Simulation summary

compound  symmetry  system  functional  remark  result
cubic indium oxide  -  oxygen–indium divacancy (V_O–V_In), charge 0, spin 1/2, on the In site with 6 O at a mean 2.19 Å, about C1 symmetry, nucleus: In with 6 O at 2.13 to 2.25 Å, 2.25 Å from the atom with the most spin  PBEsol on HSE06 geometries  this charge is never the stable one; the sign means little, as η is near 1  quadrupole coupling eQVzz/h of ¹¹⁵In 140 MHz
rutile-type TiO2 with 2 substitutional Al on the Ti sublattice and 1 vacancy on the O sublattice per 16-formula-unit cell  -  film orientation: (001), biaxial strain: +2%, space group: Cm, configuration: lowest in energy found, axes: ideal rutile cell with a ≤ b  LDA  the same calculation in PBEsol on the r2SCAN+rVV10 structure missed its lab check; the rutile cell can't hold a distortion that may lower it  optical permittivity along a 6.09; optical permittivity along b 6.09; optical permittivity along c 7.68
dissociative ionization of gas-phase SnF4(OH2) by electron impact to give SnF3(OH2)⁺ + F + 2e⁻  -  -  PBE0-D3(BJ)//ωB97X-D3(BJ)  not checked against measurements  thermochemical threshold energy at 0 K 12.84 eV
h-boron nitride  -  Cr at an interstitial site  HSE  a lower state may be missing; this method missed its lab check  highest stable charge 2 e; lowest stable charge -1 e
cubic silicon (Si)  Fd-3m, #227  interstitial tantalum atom at a pure-edge Lomer dislocation, Burgers vector 1/2⟨110⟩, line along ⟨110⟩, glide plane (001), core structure: 5/7 ring, one defect per 15.4 Å of line  r²SCAN  this method missed its lab check; the crystal between the cell's cores is strongly sheared  binding energy to the dislocation (positive if they attract, Fermi level 0.21 eV above the valence band) 1.17 eV; binding energy to the dislocation (positive if they attract, Fermi level 0.54 eV above the valence band) 1.51 eV
isolated neutral S–Cr atom pair  -  positive sign corresponds to δ+ on Cr, lowest electronic state obtained  scalar-relativistic r²SCAN  -  dipole moment (0.2 Å apart) -3.59 D; dipole moment (0.25 Å apart) -1.29 D; dipole moment (0.3 Å apart) -1.67 D; dipole moment (0.35 Å apart) -1.49 D; dipole moment (0.4 Å apart) 0.29 D; dipole moment (0.45 Å apart) 4.37 D
the aqueous cleavage of the Ta-N bond of TaO(OH)2-NHTaO(OH)2 (a cluster model of the oxidised surface of a nitride of Ta) by HF  -  3 further explicit waters, etchant at 1 mol/L, a path on which the metal first binds the new group  ωB97M-V/C-PCM//B3LYP-D4  this method missed its lab check; the change with temperature is unreliable; B3LYP-D4 and ωB97M-V disagree, so the saddle may be misplaced; a lower path may exist; the metal has fewer neighbors than in many solids, so may react far more easily than its film; the metal may hold too few waters; ωB97M-V's barriers on metals are below measured ones; forms with a further bridge, which can be much lower, were left out  log10 of the Eyring rate per bond in s⁻¹ (80 °C, 1 mol/L of etchant) -12.6
transition state of the gas-phase reaction HfCp2Cl2 + HOSiH2OSiH2OH → Hf(OSiH2OSiH2OH)CpCl2 + CpH  -  singlet path; second reactant: a molecular model of a pair of neighbouring silanols; surface modeled: silica  ωB97X-D3(BJ)  -  H-C distance (forming bond) 1.37 Å; H-C Mayer bond order (forming bond) 0.50
Nb3Te4  P63/m  r2SCAN structure  r²SCAN with spin–orbit coupling  without dispersion, so weakly bound layers or chains may lie too far apart  product ρλ of resistivity and mean free path (constant mean free path, along a) 400 ×10⁻¹⁶ Ω m²; product ρλ of resistivity and mean free path (constant mean free path, along c) 17.6 ×10⁻¹⁶ Ω m²; product ρλ of resistivity and mean free path (constant mean free path, from the conductivity's mean over directions) 48.6 ×10⁻¹⁶ Ω m²
an isolated pair of neutral Be and Se atoms  -  lowest electronic state found, relative to the separate atoms  scalar-relativistic r²SCAN  not checked against measurements  interaction energy (0.35 Å apart) 812.7 eV; interaction energy (0.4 Å apart) 593.3 eV; interaction energy (0.45 Å apart) 434.5 eV; interaction energy (0.5 Å apart) 319.7 eV; interaction energy (0.6 Å apart) 179.7 eV; interaction energy (0.7 Å apart) 107.3 eV
hexagonal cobalt (Co)  P63/mmc, #194  randomly distributed C interstitials, 3.1 per 100 host sites, ferromagnetic initial configuration, static lattice, directionally averaged  LDA + Kubo-Greenwood on PBEsol geometries  not checked against measurements; the extrapolation to zero broadening is over 20% unsure; functionals differ widely on it  residual resistivity of one spin channel alone (spin parallel to the starting moments) 19 μΩ cm; residual resistivity of one spin channel alone (spin antiparallel to the starting moments) 39 μΩ cm
gas-phase dissociative ionization e⁻ + Ru(acac)3 → Ru(acac)2 + acac⁺ (rearranged) + 2 e⁻  -  acac: acetylacetonato  ωB97M-V//ωB97X-D3(BJ)  not checked against measurements  thermochemical threshold energy at 0 K 11.47 eV